DFT results

We ran r2SCAN on a Ti-for-Zr substitution (TiZr) in Zr2PdSb3 in P-4m2, #115 (12.5% Ti doping) and found that its lattice parameter a is 3.937 Å, its unit-cell edge length c is 8.622 Å, its average of the 9 shortest interatomic distances from the doping site is 2.937 Å and its volume change per atom is -1.214 %.

We ran r2SCAN+D3(BJ) on the neutral C interstitial (C_i) in Y3O in P6_322, #182 (24-atom host supercell) and found that its density of electronic states g(E) within roughly 0.4 eV on either side of the Fermi level is 1.004 states/eV per atom.

We ran SG4 on CsRbMg4Hg4As6 in Fmmm and found that its CsMg2Hg2As3–RbMg2Hg2As3 mixing energy (Pmmm endmembers as reference) is 0.649 meV per atom.

When Hf4Cr2CN5 in P-3m1, #164 is calculated with PBEsol+DMFT, the largest screened d-shell local moment in the paramagnetic phase is 2.722 μB and the max. d-shell μ_inst is 3.010 μB.

When the (1 0 1) Pt5Zn4Ga surface in P4/mmm, #123 (5.6 Å thin film) is calculated with vdW-DF2, the workfunction is 4.88 eV.

We ran PBEsol on the (1 1 0) Ba2FeBiO6 surface in Fm-3m, #225 (11.7 Å thin film) (remark: not the ground state) and found that its maximum site-projected spin moment is 2.343 μB, its density of electronic states g(E) within roughly 0.2 eV on either side of the Fermi level is 0.060 states/eV per atom and its spin polarization near E_F is 69.91 %.

We ran r2SCAN-L on Cs2VCl4Br2 in I4/mmm, #139 (remark: doubtful: it includes the strain energy of another functional's geometry) and found that its heat of formation is -1.75 eV per atom.

When Cd5ZnS4Se2 in Pmm2, #25 is calculated with r2SCAN, the lattice parameter a is 4.138 Å, the cell length b is 12.52 Å and the unit-cell edge length c is 5.892 Å.

When a neutral W monovacancy (VW) (4-fold site) in W4C3 in I4/mmm, #139 (35-atom host supercell) is calculated with HSE06, the density of electronic states g(E) within roughly 0.4 eV on either side of the Fermi level is 0.320 states/eV per atom.

We ran HSE06@PBE on the (11-20) ordered Sn0.5Ge0.5Se0.5Te0.5 surface in R3m, #160 (6.3 Å thin film) and found that its calculated E_g is 0.96 eV.

We ran HSE06 on Mg2ZnS2Se in Cmc2_1, #36 and found that its calculated E_g is 3.86 eV.

When a Mn-for-Sb substitution (MnSb) (6-fold site) in YSb4Te7 in P-3m1, #164 (1 of 12 replaced) is calculated with rVV10, the density of electronic states g(E) within roughly 0.4 eV on either side of the Fermi level is 0.411 states/eV per atom, the spin polarization near E_F is -5.36 %, the total spin moment per cell is 4.841 μB and the maximum site-projected spin moment is 4.266 μB.

When a sheet of InAlS3 in Cmc21 (3 layers) is calculated with PET-OMat-S+D3(BJ) (machine-learned potential), the cleavage energy is 0.32 J/m².

We ran HSE06 on ScAg2GaS4 in I-4, #82 and found that its calculated largest E_g near the Fermi energy is 2.904 eV and its calculated occupied-unoccupied gap is 2.904 eV.

We ran HSE06 on the (1 1 0) Co2Pt2Cu surface in Imm2, #44 (6.4 Å thin film) and found that its calculated E_g is 0.00 eV.

We ran r2SCAN on Cr2RhN in R3m, #160 and found that its heat of formation is -0.19 eV per atom.

We ran HSE06 on PdAg8 in I4/mmm, #139 and found that its density of electronic states g(E) within roughly 0.4 eV on either side of the Fermi level is 0.182 states/eV per atom.

We ran vdW-DF2 on ordered CuSnAs1.5Sb0.5 in C2, #5 (remark: doubtful: it includes the strain energy of another functional's geometry) and found that its heat of formation is 0.07 eV per atom.

We ran HISS on the (1 0 1) ScCuOS surface in P4/nmm, #129 (13.2 Å thin film) and found that its electron affinity χ is 2.94 eV.

We ran PBEsol on Rb2KMnF6 in I4/m and found that its maximum site-projected spin moment is 3.328 μB.

We ran r2SCAN on Ce3SnS8 in Pm-3m, #221 and found that its heat of formation is -1.47 eV per atom.

When the (10-10) Tl2MnGeCl6 surface in R-3, #148 (8.3 Å thin film) is calculated with HISS (remark: not the ground state), the maximum site-projected spin moment is 4.459 μB.

When a (10-10) film of LaRhGa (about 12 Å thick (on the ordered crystal's own axes), with Zr for the outermost La) is calculated with HSE06, the workfunction is 3.63 eV.

When a neutral La monovacancy (VLa) in Mg3La3AuIn2 in P31m, #157 (27-atom host supercell) is calculated with optB86b-vdW, the density of electronic states g(E) within roughly 0.4 eV on either side of the Fermi level is 0.900 states/eV per atom.